First-principles data

DFT-r2SCAN predicts that tetragonal Hg1 Te5 Zn4 [I-4m2] (at 2 GPa) (remark: without LO-TO splitting) has a highest-frequency Γ mode without LO–TO splitting of 203 cm^-1. PET-OMat-S (machine-learned potential) gives rhombohedral Ba1 Cu1 Ir1 Ni1 [R3m] (+1.6% biaxial strain in the (0001) plane, other dimensions held) (remark: without LO-TO splitting) a highest-frequency Γ mode without LO–TO splitting of 211 cm^-1.